* ZrSnS₂Se₂ (P3m1), +2.4% biaxial strain in the (0001) plane, other dimensions held: PBEsol calculated Eg (direct) 1.253 eV
* beta-acetonitrile (ethanenitrile): rVV10 calculated Eg (direct) 6.341 eV
* HgZn₅S₅Se (P3m1), -2.4% uniaxial strain along [0001]: M11 calculated Eg (direct) 6.773 eV, optical transition energy (median) 12.05 eV
* CsHg₂GaTe₄ (I222), on the lattice of CsHg2InTe4: PBEsol calculated Eg (direct) 1.113 eV
* Ga₄Al₃Sb₃As₄ (Imm2): HSE12 calculated Eg (direct) 1.270 eV
* In2Al6As6BiSb (Cm): PBE0-1/3 calculated Eg (direct) 1.829 eV
* wurtzite CdS (P63mc): GW (G0W0@r²SCAN) calculated Eg (direct) 2.433 eV; vs measured: band gap 2.41 eV
* Ta₂Se₅ (Pmmn), -1% biaxial strain in the (001) plane: MGGAC calculated Eg (direct) 1.213 eV